{"compound": "Zr₂MgN₃", "space_group": "Pnma, orthorhombic", "system": "tin replacing magnesium (Sn_Mg), on 1 of 8 sublattice sites", "method": "r2SCAN", "substitution energy [eV]": 4.57}
{"compound": "Ga₂Ru₂YB", "space_group": "P4/mmm, tetragonal", "system": "neutral gallium vacancy (V_Ga), 24-atom simulation cell", "method": "PBEsol+DMFT", "largest lasting moment of a d shell in the paramagnet [μB]": 0.084, "largest instantaneous moment of a d shell [μB]": 1.479}
{"compound": "Al₃Ru₆NbTi₂", "space_group": "C2/m, monoclinic", "system": "neutral titanium-on-ruthenium antisite (Ti_Ru) (next to 4 Al, 1 Nb and 3 Ti), 24-atom cell, μi = μi(pure element)", "method": "LDA", "remark": "doubtful: it includes the strain energy of another functional's geometry", "formation energy [eV]": 0.53}
{"compound": "Y2ScGa6", "space_group": "P6/mmm", "system": "(10-10) surface, 19.0 Å film", "method": "HISS", "theoretical band gap [eV]": 0.00}
{"compound": "rhombohedral CrCl3", "space_group": "R-3", "system": "sheet, 1 layer", "method": "rev-vdW-DF2", "remark": "doubtful", "mean electron effective mass [m_e]": 3.22}
{"compound": "(112̄0) AlCuTi surface", "space_group": "P6̄m2, hexagonal", "system": "6.3 Å slab", "method": "r²SCAN+rVV10", "theoretical band gap [eV]": 0.00}
{"compound": "BiSb₃S₂Se₂Te₂", "space_group": "Pm, monoclinic", "method": "r²SCAN+D3(BJ)", "remark": "doubtful: the gap is so narrow that the bands may be inverted", "hole mass (harmonic mean over directions) [m_e]": 0.287}
{"compound": "ordered AlAs₀.₃₇₅P₀.₁₂₅Sb₀.₅", "space_group": "C2, monoclinic", "method": "SevenNet-0 (machine-learned potential)", "volume [Å³/atom]": 26.0}
{"compound": "Ag2SiAs2", "space_group": "I-42d", "system": "(110) surface, 14.4 Å film", "method": "PBEsol", "ionization energy [eV]": 4.87}
{"compound": "Y3AlSe2", "space_group": "Immm", "method": "r²SCAN-L", "theoretical band gap [eV]": 0.00}
{"compound": "InCoSc₃", "space_group": "P6₃/mmc, hexagonal", "method": "HSE06", "remark": "doubtful: it includes the strain energy of another functional's geometry", "formation energy [eV/atom]": -0.28}
{"compound": "ordered Sn₃SbTe₀.₅Se₁.₅", "space_group": "P1̄, triclinic", "method": "r²SCAN+rVV10+SOC", "density of states within about 0.4 eV of the Fermi level [states/eV per atom]": 0.446}
{"compound": "PdNi", "space_group": "P3m1", "system": "(11-20) surface, 7.9 Å film", "method": "MEAM (force field)", "surface energy [J/m2]": 1.62}
{"compound": "(110) Ta₈Ti surface", "space_group": "I4/mmm, tetragonal", "system": "13.9 Å slab", "method": "PBEsol", "work function [eV]": 4.88}
{"compound": "Mo₃ZrS₇Cl", "space_group": "P1, triclinic", "system": "pair in the close arrangement", "method": "r2SCAN", "density of states within about 0.4 eV of the Fermi level [states/eV per atom]": 0.161}
{"compound": "Zn3Se2Te", "space_group": "P3m1", "system": "P substituting for Se (site 1 of 2), 1 in 8", "method": "PET-OMat-S (machine-learned potential)", "substitution energy [eV]": 1.29}